Computed values

Hf4C3N (Pm-3m, #221); PET-MAD-S 1.6 (machine-learned potential); bulk modulus: 222 GPa
ordered BiSbSe1.5Te0.5S (Cm, #8); PET-MAD-S 1.6+D3(BJ) (machine-learned potential); bulk modulus: 33 GPa
ordered Sn0.5Ge0.25Si0.25 (R3m, #160); PET-OMAD-S (machine-learned potential); bulk modulus: 54 GPa
NiAg3Al6 (P-3m1, #164); MACE-MPA-0 (machine-learned potential); bulk modulus: 86 GPa
CdI2-type SnSe2; PBE+D3(BJ); bulk modulus: 34 GPa
ordered Sn0.5Si4.5C (Cm, #8); PET-OMAD-S (machine-learned potential); bulk modulus: 98 GPa
ordered ZnTe0.5Se0.25S0.25 (P-42m, #111); PBEsol; bulk modulus: 59 GPa
ordered CdS0.5Te0.5 (P3m1, #156); PBE; bulk modulus: 41 GPa